DFT results

- the reaction Ni(tmeda)Cl2* → Ni(CH3N(CH2)CH2CH2N(CH3)CH3)Cl2* + H* on Ni/Si-terminated NiSi(111) precovered with 5.2 Cl per nm², 1.54 nm² cell, tmeda: tetramethylethylenediamine: rev-vdW-DF2 (remark: this method missed its lab check on clean surfaces' barriers; the layer rearranges into a higher form than its reference, and a lower one may exist; the search may have missed a lower arrangement of the layer) activation energy from the adsorbed reactant 1.91 eV, apparent activation energy relative to the gas-phase reactant 0.71 eV
- decomposition of adsorbed CHCHCHC to adsorbed CCHCHC and adsorbed H on the silicon-terminated (10-11) face of hexagonal MoSi2: RPBE//rev-vdW-DF2 (remark: the surface itself rearranges; a much lower path may exist) activation energy from the adsorbed reactant 1.17 eV
- reaction MoCp(CO)2(NO)* → Mo(CO)2(NO)* + (Cp)* on Mo(110) precovered with 11.4 O per nm², 1.75 nm² of surface per periodic cell: r2SCAN+rVV10//rev-vdW-DF2 (remark: the same calculation in rev-vdW-DF2 missed its lab check on clean surfaces' barriers; the layer rearranges into a higher form than its reference, and a lower one may exist; the layer has a lower arrangement that the search missed) activation energy from the adsorbed reactant 3.57 eV
- Si2H6(a) → SiH3SiH2(a) + H(a) on Si-terminated t-WSi2(112) predosed to a coverage of 6.4 Br atoms/nm², 1.24 nm² of surface per periodic cell: RPBE//rev-vdW-DF2 (remark: the surface itself rearranges; the layer has a lower arrangement that the search missed; the saddle has no imaginary mode on a rigid slab; the saddle is mainly another motion than the bond's breaking; the reactant is unbound in this method, so this means little) activation energy from the adsorbed reactant 1.77 eV
- the reaction IrF6* → IrF5* + F* on Si-terminated IrSi(011) (axes b < a < c) precovered with 7.6 Si per nm², 1.57 nm² cell: optB88-vdW//rev-vdW-DF2 (remark: the same calculation in rev-vdW-DF2 missed its lab check on clean surfaces' barriers; the surface itself rearranges; an adsorbed state may be short-lived; it may split as it lands; further bonds break past the saddle) activation energy from the adsorbed reactant 0.08 eV
- H elimination from adsorbed Rh(hfac)(CO)2, Rh(hfac)(CO)2* → Rh(CF3C(O)CC(CF3)O)(CO)2* + H*, on Rh(111) at an Zn precoverage of 15.9 nm⁻², 1.57 nm² cell, hfac: hexafluoroacetylacetonate: r2SCAN+rVV10//rev-vdW-DF2 (remark: the same calculation in rev-vdW-DF2 missed its lab check on clean surfaces' barriers; the barrier may be too high, as the path starts above the reactants' lowest state; the slab's lower magnetic state isn't used) activation energy from the adsorbed reactant 2.69 eV, apparent activation energy relative to the gas-phase reactant 1.12 eV, ΔE_TS relative to the clean surface (gas-phase reference for both) 3.90 eV
- dissociation of adsorbed Hf(NH3)Br into adsorbed Hf(NH2)Br and H on the Hf/N-terminated HfN(100) surface: RPBE//rev-vdW-DF2 (remark: the barrier may be too low, as DFT didn't follow the whole path) activation energy from the adsorbed reactant 0.43 eV
- reaction Ni(dmap)2* → Ni(CH3N(CH3)CH2C(CH3)O)(dmap)* + H* on Al/Ni-terminated NiAl(110) precovered with 2.4 CH3 per nm², 1.64 nm² cell, dmap: 1-dimethylamino-2-propoxide: rev-vdW-DF2 (remark: this method missed its lab check on clean surfaces' barriers) activation energy from the adsorbed reactant 1.30 eV, ΔE_TS relative to the clean surface (gas-phase reference for both) 0.12 eV
- surface reaction COOH_ads → COH_ads + O_ads on single-crystal Ir(100): rev-vdW-DF2 (remark: this method missed its lab check) activation energy from the adsorbed reactant 0.81 eV
- reaction Cu(P(CH3)3)(acac)* → Cu(acac)* + P(CH3)3* on Al/Cu-terminated θ-CuAl2(101), acac: acetylacetonate: RPBE//rev-vdW-DF2 activation energy from the adsorbed reactant 0.34 eV, apparent activation energy relative to the gas-phase reactant -0.55 eV
- splitting of chemisorbed SiF2I2 into adsorbed SiF2I and an iodine adatom on Si-terminated Mo5Si3(110): optB88-vdW//rev-vdW-DF2 (remark: the same calculation in rev-vdW-DF2 missed its lab check) activation energy from the adsorbed reactant 0.13 eV, apparent activation energy relative to the gas-phase reactant -0.49 eV
- the reaction CH3CH2OH* → CH3CHOH* + H* on Ru(0001) precovered with 5.9 Cl per nm², 1.02 nm² cell: RPBE//rev-vdW-DF2 activation energy from the adsorbed reactant 1.28 eV, E_a of the reverse step, with the products adsorbed apart as the reference 0.50 eV, ΔE_TS relative to the clean surface (gas-phase reference for both) 0.30 eV
- surface reaction CH3C(CH2)(CH3)NH2_ads → CH3C(CH2)2NH2_ads + H_ads on single-crystal Pt(111): optB88-vdW//rev-vdW-DF2 (remark: the same calculation in rev-vdW-DF2 missed its lab check) activation energy from the adsorbed reactant 0.81 eV
- decomposition of CH2CH* to CH2* + CH* on D0₂₃-structured (I4/mmm) ZrAl3(110) with Al termination: rev-vdW-DF2 (remark: this method missed its lab check) activation energy from the adsorbed reactant 1.17 eV
- dissociation of adsorbed CH3CHCH into adsorbed CH3CCH and H on the Al/Ru-terminated RuAl(110) surface: RPBE//rev-vdW-DF2 (remark: the saddle is mainly another motion than the bond's breaking) activation energy from the adsorbed reactant 0.51 eV
- surface reaction CH3CH2I_ads → C2H5_ads + I_ads on single-crystal Cu(111): r2SCAN+rVV10//rev-vdW-DF2 (remark: the same calculation in rev-vdW-DF2 missed its lab check; a structure isn't fully relaxed) activation energy from the adsorbed reactant 0.17 eV, apparent activation energy relative to the gas-phase reactant -0.70 eV
- the reaction Al(dmap)I2* → AlI2* + dmap* on Al/Cu-terminated η2-CuAl(001) (axes b < c < a), dmap: 1-dimethylamino-2-propoxide: rev-vdW-DF2 (remark: this method missed its lab check) activation energy from the adsorbed reactant 0.83 eV, apparent activation energy relative to the gas-phase reactant -1.58 eV
- the reaction SiHCl3* → SiHCl2* + Cl* on Ru/Si-terminated CsCl-type RuSi(110) precovered with 12.3 O per nm², 0.97 nm² cell: rev-vdW-DF2 (remark: this method missed its lab check on clean surfaces' barriers; the surface itself rearranges; the layer rearranges into a lower form than its reference; the layer has a lower arrangement that the search missed; the barrier may be too high, as the path starts above the reactants' lowest state; counts from the reactant's rearranged layer; the top may be too high, as its layer is in a higher form than the reactant's; the search may have missed a lower arrangement of the layer; may include a further rebuilding of the surface) activation energy from the adsorbed reactant 3.03 eV
- reaction Co(CH3C(O)CC(CH3)O)* → Co* + CH3C(O)CC(CH3)O* on Co/Si-terminated CoSi2(110): RPBE//rev-vdW-DF2 (remark: the barrier may be too low, as DFT didn't follow the whole path) activation energy from the adsorbed reactant 0.15 eV
- the reaction Si2H6* → SiH3SiH2* + H* on Si-terminated C54-TiSi2(111) precovered with 15.4 F per nm², 1.36 nm² cell: RPBE//rev-vdW-DF2 (remark: the surface itself rearranges; the layer rearranges into a lower form than its reference; it may split as it lands; the layer has a lower arrangement that the search missed; counts from the reactant's rearranged layer; the top may be too high, as its layer is in a higher form than the reactant's; may include a further rebuilding of the surface; the reactant is unbound in this method, so this means little) activation energy from the adsorbed reactant 2.26 eV
- the reaction CH* → C* + H* on Al-terminated Ni2Al3(10-11): RPBE//rev-vdW-DF2 activation energy from the adsorbed reactant 2.03 eV
- elementary step SiCl4* → SiCl3* + Cl* on CoSi(100) (Co/Si termination) precovered with 1.9 cyclopentadienyl (Cp) per nm², 1.56 nm² of surface per periodic cell: RPBE//rev-vdW-DF2 (remark: DFT didn't follow the whole path; the reactant is unbound in this method, so this means little) activation energy from the adsorbed reactant 0.66 eV